Calculated properties

1. KIrS₂ (P3m1, trigonal): DSH computed min. direct gap 2.660 eV
2. Al3NP2 (P63mc), at 7.5 GPa: rMGGAC computed min. direct gap 1.073 eV
3. B₄PAsSb₂ (Amm2, orthorhombic), (010) in-plane biaxial strain of +1.5%, no out-of-plane cell relaxation: vdW-DF3-opt2 computed min. direct gap 0.718 eV
4. Bi₂Sb₂SSeTe₄ (Cm, monoclinic), uniaxial strain ε = +2% along [001]: DD-r2SCANH computed min. direct gap 0.624 eV